formula & space group & functional & result \\
\hline
modified pyrochlore Fe2RbF6 & - & r²SCAN+U & maximum altermagnetic spin splitting 0.00 eV; mean altermagnetic band splitting 0.001 eV; energy of the lowest non-altermagnetic order relative to the lowest altermagnetic order 2.6 meV per magnetic atom \\
Pd2MnF6 & P42/mnm & r²SCAN+U & maximum altermagnetic spin splitting 0.28 eV; mean altermagnetic band splitting 0.038 eV; energy of the lowest non-altermagnetic order relative to the lowest altermagnetic order 6.8 meV per magnetic atom \\
VCo2O5 & C2/c & r²SCAN+U & maximum altermagnetic spin splitting 0.39 eV; mean altermagnetic band splitting 0.104 eV; energy of the lowest non-altermagnetic order relative to the lowest altermagnetic order 13.8 meV per magnetic atom \\
FeTiO3 & Cc & r²SCAN+U & maximum altermagnetic spin splitting 0.07 eV; mean altermagnetic band splitting 0.019 eV; energy of the lowest non-altermagnetic order relative to the lowest altermagnetic order 1.3 meV per magnetic atom \\
CuGeO3 & Pnma & r²SCAN+U & maximum altermagnetic spin splitting 0.14 eV; mean altermagnetic band splitting 0.022 eV; energy of the lowest non-altermagnetic order relative to the lowest altermagnetic order 1.4 meV per magnetic atom \\
Mn2Ba2O5 & C2 & r2SCAN & maximum altermagnetic spin splitting 0.20 eV; mean altermagnetic band splitting 0.039 eV; energy of the lowest non-altermagnetic order relative to the lowest altermagnetic order 7.9 meV per magnetic atom \\
α-Fe2O3 & R-3c & r2SCAN & maximum altermagnetic spin splitting 0.35 eV; energy of the lowest non-altermagnetic order relative to the lowest altermagnetic order 94.0 meV per magnetic atom \\
Mo3Ni2Cs2O12 & P213 & r²SCAN+U & maximum altermagnetic spin splitting 0.03 eV; mean altermagnetic band splitting 0.005 eV; energy of the lowest non-altermagnetic order relative to the lowest altermagnetic order 0.0 meV per magnetic atom \\
V2Fe3CoO10 & C2 & r²SCAN+U & maximum altermagnetic spin splitting 0.43 eV; mean altermagnetic band splitting 0.158 eV; energy of the lowest non-altermagnetic order relative to the lowest altermagnetic order 11.0 meV per magnetic atom \\
CuSeO4 & Pnma & r²SCAN+U+rVV10 & maximum altermagnetic spin splitting 0.12 eV; mean altermagnetic band splitting 0.020 eV; energy of the lowest non-altermagnetic order relative to the lowest altermagnetic order 1.3 meV per magnetic atom \\
In2Cu2O5 & Pna21 & r2SCAN & maximum altermagnetic spin splitting 0.04 eV; mean altermagnetic band splitting 0.003 eV; energy of the lowest non-altermagnetic order relative to the lowest altermagnetic order 0.9 meV per magnetic atom \\
FeZnO2 & Fdd2 & r²SCAN+U & maximum altermagnetic spin splitting 0.06 eV; mean altermagnetic band splitting 0.020 eV; energy of the lowest non-altermagnetic order relative to the lowest altermagnetic order 14.0 meV per magnetic atom \\